Computed values

HSE06 on r²SCAN geometries gives an H atom (neighbours Ga at 1.82 Å (which has 4 O), Ga at 1.84 Å (2 O); nearest O at 2.50 and 2.68 Å) at an O vacancy holding one H (charge -1; as H on metal; the missing O was bonded to 3 Ga; nearest metals Ga at 1.9 Å, Ga at 2.1 Å, Ga at 2.2 Å, Ga at 3.2 Å and Ga at 3.3 Å) in amorphous In-Ga oxide (In:Ga = 1:5) (remark: such values missed their lab check, which had only other elements; a learned potential made the glass; metals trap two of the electrons, and in HSE06 such forms are almost never as stable as charge +1) an electric quadrupole coupling constant C_Q of the ²H nucleus of 0.045 MHz and an electric field gradient asymmetry parameter of 0.44.